Calculated properties

According to HISS, the (110) orthorhombic Sn2Pd5 surface (Ibam) (11.5 Å thick film) (remark: doubtful: it includes the strain energy of another functional's geometry) has a surface energy σ of 1.17 J/m^2.
At the DFT (PBEsol) level, the (100) tetragonal ScGeSe surface (P4/nmm) (11.0 Å thick film) shows a surface energy σ of 1.18 J/m^2.
According to HSEsol, the (110) cubic InCuPtMg surface (F-43m) (9.0 Å thick film) (remark: doubtful: it includes the strain energy of another functional's geometry) has a surface energy σ of 1.09 J/m^2.
At the DFT-LDA level, the (110) surface of Zr3Ni2Si4 (C2/m) (10.8 Å film) (remark: doubtful: it includes the strain energy of another functional's geometry) shows a surface energy σ of 2.28 J/m^2.
At the DFT-LDA level, the (001) tetragonal Al5V4 surface (I4/mmm) (5.3 Å thick film) (remark: doubtful: it includes the strain energy of another functional's geometry) shows a surface energy σ of 2.03 J/m^2.
At the DFT-LDA level, the (100) surface of MnAg3S4 (I-42m) (14.0 Å film) (remark: doubtful: it includes the strain energy of another functional's geometry) shows a surface energy σ of 0.56 J/m^2.
According to r2SCAN+D3(BJ)-ATM, the (10-10) surface of Ca2Ag6Zn (P-3m1) (10.1 Å film) has a surface energy σ of 0.99 J/m^2.
According to HSE06 hybrid DFT, the (101) tetragonal YLa4Ca surface (P4/mmm) (10.7 Å thick film) (remark: doubtful: it includes the strain energy of another functional's geometry) has a surface energy σ of 0.77 J/m^2.